Calculations on GeSi5N8 (Pm) (+1.5% biaxial strain in the (001) plane) with revPBE yield an orientationally averaged effective hole mass (harmonic average) of 1.037 m0.
With PBE+D3(BJ), we obtain for monoclinic SnGeSe4 (P2/m) (uniaxial ε_[001] = +2%, ε_⊥ = 0) a strain energy per atom of 3.053 meV/atom and a uniaxial stress (tension positive) of 2.109 GPa.
Calculations on trigonal titanium molybdenum aluminum carbide Ti3Mo3Al2C4 (P3m1) ((10-10) biaxial strain, ε = +1%) with PET-OMat-S (machine-learned potential) yield a strain energy per atom of 2.976 meV/atom and an average in-plane stress (tensile positive) of 3.671 GPa.
Calculations on CdCl2 (R-3m) with PBE+D3(BJ) yield an ε(0) of 7.0.
Calculations on monoclinic cadmium mercury zinc telluride CdHgZn3Te5 (Cm) (+1% axial strain in the [001] direction) with PBE+D4 yield an orientationally averaged effective hole mass (harmonic average) of 0.116 m0, a strain energy per atom of 0.231 meV/atom and a uniaxial stress (tension positive) of 0.314 GPa.
Calculations on a two-dimensional crystal of ZrSeTe (in the MoSeTe lattice) with DFT-PBE yield a ⟨d_NN⟩ of 2.737 Å, a geometric thickness (center to center of the outermost atoms) of 3.912 Å and a Zr-site bond length averaged over the 6 nearest neighbours of 2.791 Å.
With PET-OMat-S (machine-learned potential), we obtain for tetragonal La-Rh-In-Bi compound LaRh2InBi (I4mm) a cell volume per atom of 23.6 Å3/atom.
With GW (G0W0@PBE), we obtain for rhombohedral Hf-Zr-Ni-Sn compound HfZrNi2Sn2 (R3m) (uniaxial ε_[0001] = +2%, ε_⊥ = 0) a calculated E_g^dir of 1.117 eV.
Calculations on tetragonal indium aluminum nitride InAlN2 (P-4m2) with DFT-PBEsol yield a C33 of 222.5 GPa, a C44 of 110.0 GPa, a Poisson's ratio ν_H in the Hill approximation of 0.295, an estimated Vickers hardness (empirical correlation) of 11.90 GPa, a longitudinal wave speed c_L in a polycrystal of 7.013 km/s and an isotropic aggregate V_S of 3.779 km/s.
With RPBE+SOC, we obtain for a two-dimensional crystal of NbSSe (uniaxially strained in-plane by +1.5%, normal to a shortest lattice vector) a density of electronic states g(E) within roughly 0.2 eV on either side of the Fermi level of 0.938 states/eV per atom.
With r2SCAN+D3(BJ)-ATM, we obtain for AsGaSe2Te (R3m) a cell volume per atom of 24.1 Å3/atom.
With RPBE, we obtain for orthorhombic LaHfNO2 (Pmma) (in the LaTiNO2 lattice) an orientationally averaged effective hole mass (harmonic average) of 0.543 m0.
Calculations on cubic Ge2ZrTiO6 (Fm-3m) with DFT-PBE yield a calculated E_g^dir of 1.664 eV.
Calculations on B2 CdAu with DFT-PBEsol yield a density of electronic states g(E) within roughly 0.2 eV on either side of the Fermi level of 0.248 states/eV per atom.
Calculations on hexagonal La-In compound La5In3 (P6_3/mcm) with RPBE yield a density of electronic states g(E) within roughly 0.4 eV on either side of the Fermi level of 1.521 states/eV per atom.
With DFT-r2SCAN, we obtain for triclinic manganese nickel vanadium oxide Mn2NiV6O18 (P-1) a magnetic moment of 0.44 μ_B/atom.
Calculations on Sr2TiZrO6 (P4/mmm) with DFT-PBE yield a calculated E_g^dir of 2.150 eV.
With HSE06@PBE, we obtain for trigonal Al2PAs (P3m1) (+3% biaxial (0001) strain at constant perpendicular cell length) a calculated E_g^dir of 2.176 eV.
With DFT-PBE, we obtain for CdZnSnO4 (Pmc21) (at 16 GPa) a cell volume per atom of 11.2 Å3/atom.
With DFT-PBE, we obtain for orthorhombic tantalum niobium molybdenum phosphide TaNbMo2P4 (Amm2) ((001) biaxial strain, ε = -1.5%) a cell volume per atom of 15.0 Å3/atom.
Calculations on Mg2GeSiO6 (R3) (R3 order with 75% unlike pairs) with DFT-PBE yield a cell volume per atom of 9.4 Å3/atom.
With PBEsol+D3(BJ), we obtain for InB7N8 (Cmm2) an effective mass of electrons of 0.73 m0.
Calculations on Ba4Bi3 (I-43d) with DFT (LDA) (remark: doubtful: it includes the strain energy of another functional's geometry) yield an E_form of -0.98 eV/atom.
With vdW-DF-cx, we obtain for hexagonal manganese zinc oxide MnZnO2 (P-6m2) (remark: not the ground state) a density of electronic states g(E) within roughly 0.2 eV on either side of the Fermi level of 0.149 states/eV per atom, a spin polarisation in the vicinity of the Fermi level of 80.49 % and a maximum local spin moment of 4.503 μ_B.
Calculations on Mg6CdZnO8 (C2/m) (+0.75% uniaxial strain along [100]) with DFT-PBE yield a lattice parameter a of 20.35 Å, a b-axis length of 3.051 Å, a c of 5.301 Å, a density of 4.577 g cm⁻³, a ⟨d_NN⟩ of 2.135 Å and a minimum first-shell distance around Zn of 2.200 Å.
With rSCAN, we obtain for tetragonal As2O3 (P4_2/mcm) (remark: doubtful) a density of electronic states g(E) within roughly 0.2 eV on either side of the Fermi level of 0.089 states/eV per atom.
With HSEsol, we obtain for tetragonal barium zirconium titanium oxide Ba2ZrTiO6 (P4mm) ((110) biaxial strain, ε = -2%) a calculated E_g^dir of 4.027 eV.
Calculations on orthorhombic hafnium zirconium oxide HfZrO4 (Pmmn) (+2.4% biaxial (001) strain at constant perpendicular cell length) with HSE06@PBE yield a calculated E_g^dir of 5.968 eV.
Calculations on triclinic In2SeS (P-1) with DFT (LDA) yield a calculated band-gap energy of 0.57 eV.
Calculations on tetragonal Mn-Pt-Ni compound MnPtNi6 (P4/mmm) with DFT-PBEsol yield a density of electronic states g(E) within roughly 0.2 eV on either side of the Fermi level of 1.477 states/eV per atom, a spin polarisation in the vicinity of the Fermi level of -40.20 % and a maximum local spin moment of 3.074 μ_B.
With HSE06@PBE, we obtain for a two-dimensional crystal of GeTe (in-plane ε_xx = ε_yy = +2%) an ionization potential (IP) of 4.68 eV.
With LAK, we obtain for L12 Ni3Fe (Pm-3m) ((001) biaxial strain, ε = +3%) a density of electronic states g(E) within roughly 0.2 eV on either side of the Fermi level of 0.524 states/eV per atom, a spin polarisation in the vicinity of the Fermi level of -49.79 %, a maximum local spin moment of 3.345 μ_B, a strain energy per atom of 13.98 meV/atom and an average in-plane stress (tensile positive) of 6.105 GPa. In experiments on unstrained Ni3Fe (Cu3Au type (L1_2), Pm-3m), the ordered moment is 2.97 μB (for Fe, 298 K, neutron diffraction and magnetization).